DFT results

Calculations on N on O's site next to Y on Ti's site in anatase TiO2 (I41/amd) (charge +1, spin 1/2, about Cs symmetry, nucleus: Ti with 5 O at 1.84 to 2.12 Å and 1 N at 1.98 Å, 1.98 Å from the atom with the most spin) with r²SCAN on HSE06 geometries (remark: in a test radical the isotropic part was over 25% off the all-electron value) yield an isotropic ⁴⁷Ti hyperfine coupling a of 5.58 MHz and an axial ⁴⁷Ti hyperfine coupling b (A∥ = a + 2b) of 0.21 MHz.